## antiperovskite Sr3SbN [Pm-3m]
r²SCAN+rVV10 shifted to the HSE06 gap results
direct-transition absorption coefficient α(589 nm): 6.7 per μm
η_max of an ideal 0.5 μm thick solar cell (direct transitions only): 25.0 %

## monoclinic Cl8H2MnTl [C2/m, No. 12]
r²SCAN+U+rVV10 shifted to the HSE06 gap results
static index of refraction (electronic only): 1.92
ion-clamped dielectric constant: 3.70
refractive index at 589 nm: 2.03
long-wavelength refractive-index anisotropy: 0.148
589 nm birefringence: 0.192
E_onset (direct absorption, α = 1/μm): 2.60 eV